{"compound": "La6P3As2Bi", "space_group": "P-1", "system": "neutral As self-interstitial (As_i), 36-atom cell, chemical potentials of the pure elements", "method": "DFT-LDA", "remark": "doubtful: it includes the strain energy of another functional's geometry", "formation energy E_f [eV]": 0.96}
{"compound": "RuBaSbO6", "space_group": "P312", "system": "neutral Ba self-interstitial (Ba_i), 27-atom cell, chemical potentials of the pure elements", "method": "DFT (PBEsol)", "remark": "doubtful", "formation energy E_f [eV]": -3.39}
{"compound": "AlGa3In4P8", "space_group": "Cm", "system": "neutral vacant Ga site (Va_Ga) (site 1 of 2), 32-atom cell, chemical potentials of the pure elements", "method": "HSE06 hybrid DFT", "remark": "doubtful: it includes the strain energy of another functional's geometry", "formation energy E_f [eV]": 5.06}
{"compound": "YLa6S8", "space_group": "I4/mmm", "system": "neutral vacant La site (Va_La), 30-atom cell, chemical potentials of the pure elements", "method": "r²SCAN+D3(BJ)-ATM", "remark": "doubtful", "formation energy E_f [eV]": 2.90}
{"compound": "IrCaNaH6", "space_group": "F-43m", "system": "neutral vacant H site (Va_H), 72-atom cell, chemical potentials of the pure elements", "method": "N12", "remark": "doubtful: it includes the strain energy of another functional's geometry", "formation energy E_f [eV]": 1.68}
{"compound": "Ir4Rh", "space_group": "R-3m", "system": "neutral Rh-on-Ir antisite (next to 9 Ir and 3 Rh), 35-atom cell, Rh-rich", "method": "r2SCAN meta-GGA", "formation energy E_f [eV]": -0.06}
{"compound": "InAu12Pd3", "space_group": "P4/mmm", "system": "neutral Au self-interstitial (Au_i), 32-atom cell, chemical potentials of the pure elements", "method": "HSE06 hybrid DFT", "remark": "doubtful: it includes the strain energy of another functional's geometry", "formation energy E_f [eV]": 3.69}
{"compound": "Ag6SrBa2", "space_group": "P-31m", "system": "neutral vacant Ag site (Va_Ag), 27-atom cell, chemical potentials of the pure elements", "method": "DFT (PBEsol)", "formation energy E_f [eV]": 0.62}
{"compound": "Ti7ZrN8", "space_group": "Cmmm", "system": "neutral vacant N site (Va_N) (site 2 of 3), 32-atom cell, chemical potentials of the pure elements", "method": "PET-OMAD-S (machine-learned potential)", "formation energy E_f [eV]": 2.84}
{"compound": "ZrHf3C4", "space_group": "P4/mmm", "system": "neutral H in an interstitial position (H_i), 32-atom cell, chemical potentials of the pure elements", "method": "r²SCAN+SOC", "remark": "doubtful: it includes the strain energy of another functional's geometry", "formation energy E_f [eV]": 0.81}
{"compound": "LaTa2Ru3", "space_group": "P4/mmm", "system": "neutral Ru interstitial, 24-atom cell, from the pure elements", "method": "PET-OMAD-S (machine-learned potential)", "formation energy E_f [eV]": 3.67}
{"compound": "PtRhMg6", "space_group": "C2/m", "system": "neutral Mg antisite on the Rh site (Mg_Rh), 32-atom cell, chemical potentials of the pure elements", "method": "r2SCAN meta-GGA", "remark": "doubtful: it includes the strain energy of another functional's geometry", "formation energy E_f [eV]": 1.25}
{"compound": "Rh7Ba3B2", "space_group": "C2/m", "system": "neutral vacant B site (Va_B), 36-atom cell, chemical potentials of the pure elements", "method": "HSE06 hybrid DFT", "remark": "doubtful: it includes the strain energy of another functional's geometry", "formation energy E_f [eV]": 2.91}
{"compound": "W3MoSe2Te6", "space_group": "P3m1", "system": "neutral Se vacancy (site 1 of 2), 36-atom cell, from the pure elements", "method": "r²SCAN+rVV10", "formation energy E_f [eV]": 4.00}
{"compound": "Ca3SrBa4", "space_group": "P4/mmm", "system": "neutral vacant Ba site (Va_Ba), 32-atom cell, chemical potentials of the pure elements", "method": "HSE06 hybrid DFT", "remark": "doubtful: it includes the strain energy of another functional's geometry", "formation energy E_f [eV]": 1.06}
{"compound": "SnPbLa2O6", "space_group": "R3", "system": "neutral vacant La site (Va_La) (site 2 of 2), 40-atom cell, chemical potentials of the pure elements", "method": "DFT-LDA", "remark": "doubtful: it includes the strain energy of another functional's geometry", "formation energy E_f [eV]": 9.65}
{"compound": "SnSi13", "space_group": "I-4m2", "system": "neutral vacant Si site (Va_Si) (site 3 of 7), 28-site supercell, μ_Sn at the Sn-rich limit", "method": "r2SCAN meta-GGA", "formation energy E_f [eV]": 3.51}
{"compound": "Ba4NaB3N6", "space_group": "Im-3m", "system": "neutral Ba self-interstitial (Ba_i), 28-atom cell, chemical potentials of the pure elements", "method": "WC", "remark": "doubtful: it includes the strain energy of another functional's geometry", "formation energy E_f [eV]": 4.64}
{"compound": "Al7As6Sb", "space_group": "R3m", "system": "neutral As vacancy (site 1 of 6), 42-atom cell, from the pure elements", "method": "HSE06 hybrid DFT", "remark": "doubtful: it includes the strain energy of another functional's geometry", "formation energy E_f [eV]": 4.50}
{"compound": "VRuCoPt", "space_group": "Pmmm", "system": "neutral Pt-on-V antisite, 32-atom cell, from the pure elements", "method": "MACE-MPA-0 (machine-learned potential)", "formation energy E_f [eV]": 1.65}
{"compound": "BiCsO2", "space_group": "C2/c", "system": "neutral Cu in an interstitial position (Cu_i), 32-atom cell, chemical potentials of the pure elements", "method": "SOGGA11", "remark": "doubtful: it includes the strain energy of another functional's geometry", "formation energy E_f [eV]": 3.27}
{"compound": "NbZr5HfN7", "space_group": "R3m", "system": "neutral Hf antisite on the Zr site (Hf_Zr) (site 4 of 5), 42-atom cell, chemical potentials of the pure elements", "method": "PET-OMat-S (machine-learned potential)", "formation energy E_f [eV]": -0.05}
{"compound": "Sn6LaMg", "space_group": "P4/mmm", "system": "neutral vacant La site (Va_La), 32-atom cell, chemical potentials of the pure elements", "method": "vdW-DF2", "remark": "doubtful: it includes the strain energy of another functional's geometry", "formation energy E_f [eV]": 1.41}
{"compound": "LiH2SeI", "space_group": "Pmma", "system": "neutral H interstitial, 40-atom cell, from the pure elements", "method": "PBEsol+D3(BJ)", "remark": "doubtful: it includes the strain energy of another functional's geometry", "formation energy E_f [eV]": 1.18}